Fe₄Ni₅ intermetallic in I4/mmm by EAM (force field) -> G_Hill 57.50 GPa, E_VRH 152.2 GPa, C11 264.6 GPa, C12 38.40 GPa, C13 128.0 GPa, C33 177.2 GPa
Cu₂CdSnTe₂S₂ in Fmm2 by PET-OMat-S (machine-learned potential) -> G_Hill 20.02 GPa, E_VRH 53.12 GPa, frequency of the highest optical mode at Γ in the computed cell 272.7 cm-1, mixing enthalpy with respect to I4̄2m Cu₂CdSnTe₄ and I4̄2m Cu₂CdSnS₄ 39.11 meV atom⁻¹, isotropic Poisson ratio (VRH) 0.327, polycrystalline longitudinal sound velocity 3.801 km s⁻¹
Li3AsSe4 in P-43m by DFT-PBEsol -> G_Hill 9.10 GPa, E_VRH 24.52 GPa, C11 35.74 GPa, C12 22.15 GPa, C44 11.08 GPa, isotropic Poisson ratio (VRH) 0.347
LaMo₅ intermetallic in P4/mmm by PET-OMat-S (machine-learned potential) -> G_Hill 41.76 GPa, E_VRH 114.5 GPa, C11 278.8 GPa, C12 103.5 GPa, C13 93.62 GPa, C33 207.7 GPa
2H-aluminium phosphide by PET-OMAD-S (machine-learned potential) -> G_Hill 40.25 GPa, E_VRH 103.8 GPa, frequency of the highest optical mode at Γ in the computed cell 431.9 cm-1, isotropic Poisson ratio (VRH) 0.290, polycrystalline longitudinal sound velocity 7.606 km s⁻¹, transverse acoustic velocity vT in polycrystalline form 4.139 km s⁻¹
BaSrCu intermetallic in I4mm by PET-MAD-S 1.6 (machine-learned potential) -> G_Hill 11.78 GPa, E_VRH 29.31 GPa, C11 45.69 GPa, C12 6.49 GPa, C13 5.24 GPa, C33 46.48 GPa
Sc₂TiSiC in P4/mmm by MACE-MPA-0 (machine-learned potential) -> G_Hill 76.77 GPa, E_VRH 188.0 GPa, C11 208.2 GPa, C12 47.65 GPa, C13 60.75 GPa, C33 281.8 GPa
LaSeO₃F in P1̄ by SevenNet-0 (machine-learned potential) -> G_Hill 15.18 GPa, E_VRH 40.54 GPa, isotropic Poisson ratio (VRH) 0.335, polycrystalline longitudinal sound velocity 3.933 km s⁻¹, transverse acoustic velocity vT in polycrystalline form 1.958 km s⁻¹, θD^el 241.3 K
Na₂TlPO₄ in I4̄2m by AM05 -> G_Hill 13.75 GPa, E_VRH 37.79 GPa, C11 103.3 GPa, C12 30.26 GPa, C13 39.70 GPa
Zn2HgAsI3 in Pm by PET-OMAD-S (machine-learned potential) -> G_Hill 8.69 GPa, E_VRH 22.49 GPa, frequency of the highest optical mode at Γ in the computed cell 255.7 cm-1, isotropic Poisson ratio (VRH) 0.294, polycrystalline longitudinal sound velocity 2.308 km s⁻¹, transverse acoustic velocity vT in polycrystalline form 1.247 km s⁻¹
Zr₂HfC₂N in P3̄m1 by PET-OMAD-S (machine-learned potential) -> G_Hill 156.6 GPa, E_VRH 382.8 GPa, C11 430.2 GPa, C12 118.5 GPa, C13 141.9 GPa, C33 403.8 GPa
GdScCu₂O₂Te₂ in P4mm by DFT-PBEsol -> G_Hill 26.62 GPa, E_VRH 72.26 GPa, C11 167.4 GPa, C12 49.88 GPa, C13 54.95 GPa, C33 114.6 GPa
ordered W₀.₅Mo₀.₅SiC₂ in P3m1 by PET-OMat-S (machine-learned potential) -> G_Hill 71.44 GPa, E_VRH 192.8 GPa, C11 335.1 GPa, C12 120.5 GPa, C13 145.7 GPa, C33 458.3 GPa
SrCo₂Al₃ intermetallic in P6/mmm by DFT-PBEsol -> G_Hill 54.19 GPa, E_VRH 137.7 GPa, C11 160.0 GPa, C12 44.46 GPa, C13 81.71 GPa, C33 176.0 GPa
Ta₂Ru₆Al₃Zn intermetallic in I4mm by MACE-MPA-0 (machine-learned potential) -> G_Hill 112.5 GPa, E_VRH 285.9 GPa, frequency of the highest optical mode at Γ in the computed cell 322.2 cm-1, mixing enthalpy with respect to P4/mmm TaRu₃Al₂ and P4/mmm TaRu₃Zn₂ 0.957 meV atom⁻¹, isotropic Poisson ratio (VRH) 0.271, polycrystalline longitudinal sound velocity 5.811 km s⁻¹
La₃NOS₂ in C2/m by DFT-PBEsol -> G_Hill 35.75 GPa, E_VRH 91.04 GPa, isotropic Poisson ratio (VRH) 0.273, polycrystalline longitudinal sound velocity 4.590 km s⁻¹, transverse acoustic velocity vT in polycrystalline form 2.563 km s⁻¹
HfTiMnNi intermetallic in P4mm by MACE-MPA-0 (machine-learned potential) -> G_Hill 60.29 GPa, E_VRH 159.1 GPa, C11 256.8 GPa, C12 93.56 GPa, C13 105.7 GPa, C33 204.1 GPa
MgZn3Ge4As8 in P1 by DFT-PBEsol -> G_Hill 34.49 GPa, E_VRH 87.85 GPa, isotropic Poisson ratio (VRH) 0.274, polycrystalline longitudinal sound velocity 4.690 km s⁻¹, transverse acoustic velocity vT in polycrystalline form 2.619 km s⁻¹
silicon disulfide (SiS₂) in Cc by PET-OMAD-S (machine-learned potential) -> G_Hill 17.52 GPa, E_VRH 42.80 GPa, isotropic Poisson ratio (VRH) 0.221, polycrystalline longitudinal sound velocity 4.690 km s⁻¹, transverse acoustic velocity vT in polycrystalline form 2.806 km s⁻¹, θD^el 325.4 K
ordered NaBeP₀.₅As₀.₅ in P6̄m2 by N12 -> G_Hill 40.33 GPa, E_VRH 96.33 GPa, C11 177.4 GPa, C12 39.04 GPa, C13 10.94 GPa
TiCoMo intermetallic in Imma by PET-OMat-S (machine-learned potential) -> G_Hill 61.14 GPa, E_VRH 165.4 GPa, isotropic Poisson ratio (VRH) 0.353, polycrystalline longitudinal sound velocity 5.907 km s⁻¹, transverse acoustic velocity vT in polycrystalline form 2.817 km s⁻¹, θD^el 386.2 K
Hf₃Sc₃Ru₄Ga₂ intermetallic in I4/mmm by PET-OMat-S (machine-learned potential) -> G_Hill 71.73 GPa, E_VRH 181.9 GPa, frequency of the highest optical mode at Γ in the computed cell 272.7 cm-1, mixing enthalpy with respect to P4/mmm Sc₃Ru₂Ga and P4/mmm Hf₃Ru₂Ga -47.02 meV atom⁻¹, isotropic Poisson ratio (VRH) 0.268, polycrystalline longitudinal sound velocity 4.853 km s⁻¹
Ta3PtN in Pm-3m by SevenNet-0 (machine-learned potential) -> G_Hill 69.92 GPa, E_VRH 192.2 GPa, C11 401.7 GPa, C12 180.7 GPa, C44 51.03 GPa, isotropic Poisson ratio (VRH) 0.374
titanium tungsten tantalum silicide (TiW₂TaSi₄) in Pmm2 by PET-OMat-S (machine-learned potential) -> G_Hill 61.75 GPa, E_VRH 166.1 GPa, isotropic Poisson ratio (VRH) 0.345, polycrystalline longitudinal sound velocity 5.206 km s⁻¹, transverse acoustic velocity vT in polycrystalline form 2.531 km s⁻¹, θD^el 341.3 K